We ran r2SCAN+U on CsTlCu₂O₂ (#59) and found that its shear elastic modulus is 8 GPa and its E is 21 GPa.
When Ti₃N₃F (#123) is calculated with r2SCAN meta-GGA, the bulk modulus is 243 GPa.
We ran HSE06 hybrid DFT on Mg₃SeS₂ (#9) and found that its calculated band gap is 4.07 eV.
When Tl5SrTiVS8 (P2) is calculated with r2SCAN+rVV10, the magnetization M is 0.00 μB per atom.
When Ga₈ON₇ (#156) is calculated with r2SCAN meta-GGA, the spectral width of the transparent region above the lowest plasmon frequency is 3.17 eV, the bandwidth of hyperbolic dispersion is 0.40 eV, the C* (CIE L*C*h) is 12, the L* colour parameter is 33, the a* is -3 and the b* component in CIE L*a*b* color space is -11.
When ZnGeTeO₆ (#149) is calculated with Boltzmann equation in r2SCAN, the relative coherence contribution to the lattice thermal conductivity at room temperature (BTE, r2SCAN) is 10.36 %, the max/min LTC anisotropy at room temperature (DFT-r2SCAN + BTE) is 1.03, the lattice thermal conductivity along the least conductive direction at room temperature (r2SCAN) is 5.10 W/(m K), the average phonon broadening relative to mode frequency at room temperature from the BTE with the r2SCAN functional is 1.66 % and the directionally averaged lattice thermal conductivity κL at room temperature from the r2SCAN phonon BTE is 5.18 W/(m K).
We ran r2SCAN meta-GGA on MgAl₂SiAs₄ (#26) and found that its ΔEf is -0.52 eV/atom.
We ran r2SCAN meta-GGA on a (0001)-oriented LiMgTi₂TaC₂O₃ surface (#186) and found that its surface energy is 0.98 J/m^2.